Computed values

When a 2D sheet of SnSTe is calculated with LDA (remark: doubtful), the workfunction is 5.59 eV.

When Sr2HgMoO6 (space group Fm-3m) (at 7.5 GPa) is calculated with PBE0@PBE, the computed lowest direct band-gap energy E$_{dir}$ is 4.151 eV.